DFT results

Compound	Symmetry	Theory	Result
Ba<sub>3</sub>Mg<sub>2</sub>Ag<sub>2</sub>Au<sub>4</sub>	P-3m1	r²SCAN	interband ε2 (0.5 eV) 44; interband ε2 (0.75 eV) 25; interband ε2 (1 eV) 27; interband ε2 (1.25 eV) 22; interband ε2 (1.5 eV) 21; interband ε2 (2 eV) 16
Sc4RhPt2Ag	R-3m	r²SCAN	volume 17.9 Å³/atom